Computed values

The band of the bend of OH bonded to Si (mixed with the Si-O stretch of OH bonded to Si; motion of the slab's own bonds; the lower in wavenumber of 2 such; 3 modes per cell) at the reacting site after the step Zn-O-H* + HfCl4 → Zn-O-HfCl3* + HCl (earlier: ZnMe2 binds at O-H and loses Me as CH4, then H2O replaces the grafted group's Me with OH, releasing CH4) on SiO<sub>2</sub>(101) (α-cristobalite, 4.9 single silanols/nm²) (1.6 nm² cell) was studied in r2SCAN+rVV10 (remark: the product may have lower forms), where its share of the named motion in the band equals 48 %.